Simulation summary

CuCdZn2O4 (P3m1) | r2SCAN+rVV10 | density of states within about 0.2 eV of the Fermi level: 0.188 states/eV per atom | spin polarisation near the Fermi level: -96.29 % | largest spin moment on one atom: 0.634 μB
cubic intermetallic TiIrCu4 (F-43m, cubic), +1.2% equibiaxial strain in (001) | DFT-LDA | density of states within about 0.2 eV of the Fermi level: 0.757 states/eV per atom | energy relative to the unstrained cell: 3.918 meV/atom | mean in-plane stress, positive in tension: 4.333 GPa
AuAsSe (P21/m), at 4.5 GPa | WC (remark: doubtful) | density of states within about 0.2 eV of the Fermi level: 0.369 states/eV per atom
hexagonal iron cyanamide (P63/mmc, hexagonal) | PBEsol+SOC (remark: not the ground state) | density of states within about 0.2 eV of the Fermi level: 0.562 states/eV per atom | largest spin moment on one atom: 3.467 μB | largest orbital moment on one atom, in size: 0.073 μB
rhombohedral intermetallic Sc4RhCo2Mg (R-3m, rhombohedral), cell parameters taken from Sc4RhCo2Zn | HSE06 hybrid DFT | density of states within about 0.2 eV of the Fermi level: 0.282 states/eV per atom
cubic Y6Al2O (yttrium aluminum oxide) (Fm-3m, cubic) | HSE06 hybrid DFT | density of states within about 0.2 eV of the Fermi level: 0.673 states/eV per atom
D019 WIr3 (P63/mmc), +1.6% biaxial strain in the (11-20) plane, other dimensions held | DFT (PBEsol) | density of states within about 0.2 eV of the Fermi level: 0.555 states/eV per atom | energy relative to the unstrained cell: 20.51 meV/atom | mean in-plane stress, positive in tension: 13.83 GPa
tetragonal intermetallic Ti5Pt4Au (P4/mmm, tetragonal) | r2SCAN+rVV10 | density of states within about 0.2 eV of the Fermi level: 1.067 states/eV per atom
HfZrNi2Au2Al2 (P3m1) | DFT (PBEsol) | density of states within about 0.2 eV of the Fermi level: 0.487 states/eV per atom
CoCu (Pm-3m) | AM05 | density of states within about 0.2 eV of the Fermi level: 0.897 states/eV per atom | mean Fermi velocity: 3.217 10⁵ m/s | spin polarisation near the Fermi level: -68.43 % | largest spin moment on one atom: 1.420 μB
hexagonal intermetallic PtAg5 (P-62m, hexagonal) | DFT (PBEsol) | density of states within about 0.2 eV of the Fermi level: 0.319 states/eV per atom
cubic intermetallic MgZrPd2 (Fm-3m, cubic) | HSE03 | density of states within about 0.2 eV of the Fermi level: 0.521 states/eV per atom | mean Fermi velocity: 6.344 10⁵ m/s | shear modulus (Hill average): 38.63 GPa | Young's modulus (Hill average): 105.3 GPa | elastic constant C11: 165.6 GPa | elastic constant C12: 109.2 GPa
tetragonal intermetallic TaRe2Ga (P4/mmm, tetragonal), cell parameters taken from TaMn2Ga | SCAN | density of states within about 0.2 eV of the Fermi level: 0.636 states/eV per atom | mean Fermi velocity: 5.372 10⁵ m/s
A15 triniobium aluminide (Pm-3n, cubic), -1.5% [001] uniaxial strain, lateral dimensions fixed | HSE06 hybrid DFT | density of states within about 0.2 eV of the Fermi level: 1.061 states/eV per atom | energy relative to the unstrained cell: -0.263 meV/atom | uniaxial stress, positive in tension: -2.092 GPa
cubic intermetallic NiAu (Pm-3m, cubic) | TPSS | density of states within about 0.2 eV of the Fermi level: 1.285 states/eV per atom | mean Fermi velocity: 2.466 10⁵ m/s
rhombohedral Sn3Zn2Te5 (tin zinc telluride) (R-3m, rhombohedral), under an applied pressure of 2 GPa | MS-PBEl | density of states within about 0.2 eV of the Fermi level: 0.194 states/eV per atom